DFT results

Crystal & Space group & System & Method & Remark & Result \\
\hline
trigonal Fe2 Ni1(10-11) surface & P-3m1 & 4.0 Å film & EAM (force field) & - & surface energy 1.56 J/m² \\
monoclinic Bi1 Br4 Li1 & C2/m & two-dimensional crystal, 1 layer & PET-OMAD-S+D3(BJ) (machine-learned potential) & - & cleavage energy 0.31 J/m² \\
TiO2 & Imma & N substituting for O (site 1 of 2), under +3% of biaxial strain in the (100) plane, 5% N & LDA & - & net spin moment of the cell 1 μB; largest spin moment on one atom 0.748 μB \\
CdHgTe2 & Cm & - & r2SCAN & - & mean distance from Cd to its 4 nearest neighbours 2.841 Å \\
rhombohedral Hf1 Ni1 O3 & R-3 & V$_{\mathrm{Hf}}^{×}$ defect, 40-atom cell, from the pure elements & r2SCAN & doubtful: it includes the strain energy of another functional's geometry & formation energy 12.42 eV \\
cubic B6 Th1 & Pm-3m & V$_{\mathrm{B}}^{×}$ defect, 28-atom cell & PBEsol & - & density of states within about 0.4 eV of the Fermi level 0.185 states/eV per atom \\
SnGeO4 & I41/a & In substituting for Ge, 25% In & PBE & doubtful & calculated widest gap near the Fermi level 0.703 eV \\
Mo4 S5 Se1 Te2 & - & two-dimensional crystal & r2SCAN & - & energy of mixing from Mo2S3Te and Mo2Se3Te as such sheets 2.917 meV/atom \\